First-principles data

| Compound | Symmetry | Case | Theory | Remark | Formation energy [eV] |
|---|---|---|---|---|---|
| Sn7Nb10 | P-31m, No. 162 | neutral interstitial oxygen atom (O_i), 34-atom supercell, Sn-rich conditions | DFT (LDA) | doubtful: it includes the strain energy of another functional's geometry | -3.4 |
| CoPdAu2In | P3m1 | neutral In-on-Au antisite (11-fold site), 30-atom cell, from the pure elements | MACE-MPA-0 (machine-learned potential) | - | 0.0 |
| Ga2SrB2O7 | Cmcm, No. 63 | neutral gallium monovacancy (V_Ga), relative to the pure elements, supercell of 48 atoms | DFT-HSE06 | - | 10.4 |
| ZrMnGa5 | P4/mmm | neutral Mn vacancy, 28-atom cell, from the pure elements | MACE-MPA-0 (machine-learned potential) | - | 0.1 |
| Ni5ZrSi | P4/mmm, No. 123 | neutral nickel-on-silicon antisite (Ni_Si), relative to the pure elements, supercell of 28 atoms | DFT-PBEsol | - | 2.5 |
| Cu6Pd | R-3m, No. 166 | neutral palladium monovacancy (V_Pd), 28-atom supercell, Cu-rich conditions | PET-OMAD-S (machine-learned potential) | - | 1.1 |
| PdPtBa4Br2 | P2/m, No. 10 | neutral barium monovacancy (V_Ba) (next to 3 Br, 1 Pd and 2 Pt), relative to the pure elements, supercell of 32 atoms | DFT (LDA) | doubtful: it includes the strain energy of another functional's geometry | 3.1 |
| Sb4Se3Te3 | - | neutral antimony monovacancy (V_Sb) (site 2 of 4) in a sheet, relative to the pure elements, supercell of 20 atoms | DFT-PBEsol | - | 1.6 |
| thallium aluminum molybdate | P-3m1, No. 164 | neutral interstitial argon atom (Ar_i), relative to the pure elements, supercell of 36 atoms | DFT-PBEsol | - | 1.0 |
| SnSi6CGe6 | P1, No. 1 | neutral germanium monovacancy (V_Ge) (site 2 of 6), relative to the pure elements, supercell of 28 atoms | DFT-PBEsol | doubtful: it relaxed to a cell whose proportions differ from the given one's by over 8% | 2.6 |
| Al2Ta5TiC4 | P-3m1, No. 164 | neutral aluminum monovacancy (V_Al), relative to the pure elements, supercell of 48 atoms | DFT-PBEsol | doubtful | 3.5 |
| Al2InNiIr2Ti3 | Amm2, No. 38 | neutral aluminum monovacancy (V_Al), relative to the pure elements, supercell of 27 atoms | DFT-PBEsol | - | 3.2 |
| RhMnHf2 | P4/mmm, No. 123 | neutral manganese-on-rhodium antisite (Mn_Rh), relative to the pure elements, supercell of 32 atoms | DFT-r2SCAN | - | 2.4 |
| Ba2Se3S | P1, No. 1 | neutral selenium monovacancy (V_Se) (site 2 of 3), relative to the pure elements, supercell of 36 atoms | OFR2 | doubtful: it includes the strain energy of another functional's geometry | 0.9 |
| Hg7SeTe6 | Cm | neutral Hg vacancy (site 3 of 7), 42-atom cell, from the pure elements | DFT-PBEsol | - | 1.4 |
| SnGe4Si9 | R3m, No. 160 | neutral germanium monovacancy (V_Ge) (next to 1 Si and 3 Sn), relative to the pure elements, supercell of 42 atoms | DFT-HSE06 | doubtful: it includes the strain energy of another functional's geometry | 1.0 |